Calculated properties

One impact of a neutral 50 eV Ar atom on clean Si₀.₅Ge₀.₅(100) with the p(2×2) buckled-dimer reconstruction (incident at 55° from the normal, on a line that passes 0.66 Å from Si 3.0 Å below the top and 1.91 Å from Si 1.8 Å below the top, slab at 0 K) was studied in r2SCAN meta-GGA (remark: not checked against measurements; not converged with the k-mesh; one trajectory, not a mean), where its residual energy change ΔE (relaxed slab and departed species at rest minus unperturbed slab and free projectile) equals 8.15 eV.
Within LDA on r2SCAN+rVV10 geometries, the W/o-HfO₂/W stack in short circuit ((001)-oriented Pca2_1 film, (110)-oriented metal) (8 cation planes thick, bcc W strained to fit the film, abrupt single-domain model, polarization counted from cubic fluorite, with 1 O removed for each outermost cation at its top interface, polarized away from the top interface) (remark: not checked against measurements; includes any change in the interface's reconstruction) is found to have an energy relative to the stoichiometric interface (O₂ reference at 0 K, uncorrected) of 4.71 eV per O removed.
Within rev-vdW-DF2 with HSE06 band edges, interstitial F in galena (PbS) (Fm-3m) (with the pure elements as reservoirs) (remark: a lower state may be missing; not checked against measurements) is found to have a formation energy for EF in the middle of the band gap of -2.54 eV and a most stable charge state with the Fermi level at midgap of -1 e.
a Si vacancy near the interface of Si3N4 on Si(001) (1.2 Å into the Si from interface 1, at a site bonded to 2 N + 2 Si) was studied in r2SCAN meta-GGA (remark: one site in one model; shallow levels aren't counted; the defect moves or rebonds away from this site; includes a wider rearrangement of the stack; its rebonding leaves an atom further out short of a bond), where its q(EF = E_VBM), Si equals 0.00 e and its stable charge state at the Si CBM equals -1 e.
Pt_Zn in ZnO (neutral, 2 unpaired electrons, Pt relaxed off the site, 1e20 defects/cm³, 300 K, relaxation-time approximation) was studied in HSE06 (partly with r2SCAN force constants) + T-matrix and Boltzmann transport (remark: the same calculation in r2SCAN missed its lab check; leaves out scattering by the defect's spin or reorientation), where its phonon frequency f_50 at 50% of the accumulated κph equals 3.0 THz and its phonon MFP Λ at κ_cum/κL = 50% equals 32 nm.
An In atom (bonded to 5 O; 3.40 Å from the defect) at an O vacancy (charge +2; the missing O was bonded to 2 In and 1 Ga; nearest metals In at 2.3 Å, In at 2.4 Å, Ga at 3.3 Å, In at 3.4 Å and In at 3.6 Å) in amorphous indium gallium oxide with an atomic In:Ga ratio of 1:1 was studied in r2SCAN meta-GGA (remark: not checked against measurements; a learned potential made the glass; without the cell's charged background, about 0.2 eV higher per unit of positive charge; with the core hole its sign may differ), where its initial-state contribution to the In 1s binding energy shift from the average over In atoms in the defect-free film equals 0.09 eV and its In 1s binding energy shift without final-state effects, relative to the same atom in the absence of the defect equals 0.12 eV.
C on O's site with added H near the interface of amorphous HfO2 on amorphous InGa3Zn2O8 (0.1 Å into the amorphous HfO2 from interface 1) was studied in HSE06 hybrid DFT (remark: one site in one model; its depth differs with its charge), where its net spin moment, q = +1 equals 0.00 μ_B.
Within a mean-field microkinetic model on r2SCAN+rVV10//rev-vdW-DF2 (worse than guessing on published processes), thermal ALD of TiSi2 on Si/Ti-terminated C54-TiSi2(131) (axes a < b < c) from Ti(N(CH3)2)2Cl2, then SiH4 (doses: 10 Pa for 2 s then 100 Pa for 10 s, with 5 s purges) (remark: this model missed its lab check; growth from the precursor alone may be false; the model has no sink for the precursor's carbon, so any that stays limits growth; saturation is unsure, as dense layers rebuild the surface; no growth of TiSi2, with solid SiC favoured; that may be false, as this functional puts deposition too far uphill) is found to have a net GPC (Si, 100 °C) of 0.00 atoms/nm², a net GPC (Ti, 100 °C) of 0.00 atoms/nm², a net GPC (Si, 200 °C) of 0.00 atoms/nm², a net GPC (Ti, 200 °C) of 0.00 atoms/nm², a net GPC (Si, 300 °C) of 0.0094 atoms/nm² and a net GPC (Ti, 300 °C) of 0.00 atoms/nm².
Interstitial Pt in trigonal Te (P3121) (with the pure elements as reservoirs) was studied in rev-vdW-DF2 with HSE06 band edges (remark: an unsure finite-size correction; a lower state may be missing; not checked against measurements), where its formation energy for EF in the middle of the band gap equals 0.62 eV and its most stable charge state with the Fermi level at midgap equals 0.00 e.
the aqueous conversion of [Bi(NH2OH)(OH)(H2O)6]²⁺ (distorted dodecahedral, singlet, ligand bound by 1 amine N, protonated at O on N) to [Bi(NH2OH)(OH)(H2O)5]²⁺ (pentagonal bipyramidal, singlet, ligand bound by 1 O on N, protonated at amine N) (balanced by liquid water; ligand, in any protonation state: hydroxylamine) was studied in PBE0-D3(BJ)/SMD//B3LYP-D4 with no outer waters (remark: not checked against measurements), where its ΔG°(25 °C) equals -18.3 kJ/mol.
Within PBEsol ΔSCF on r2SCAN+rVV10 geometries, an O atom (in O2; bonded to O, and to Pd of the surface) of reacted O3 (split into O2 (on Pd) and O (on Pd)) on uncovered (111) face of palladium (adsorbed at a surface density of 0.95 × 10¹⁴ per cm²) (remark: other products may be lower) is found to have an O 1s binding energy (referenced to the Fermi level, calibrated to one measured line) of 530.86 eV.
the aqueous cleavage of the Ga-As bond of Ga(OH)2(H2O)-AsH2 (a cluster model of GaAs) by acetic acid (3 further explicit waters, etchant at 1 mol/L, a path on which the metal first binds the new group) was studied in r2SCAN-D4/SMD//B3LYP-D4 (remark: this method missed its lab check; in ωB97M-V/SMD it lies below a neighboring minimum, so is no barrier from that side; includes the metal's uptake of water; the metal may hold too few waters), where its ΔG_TS1 referenced to the separate reactants (Ga–O bond making and H transfer, T = 25 °C) equals -20.8 kJ/mol.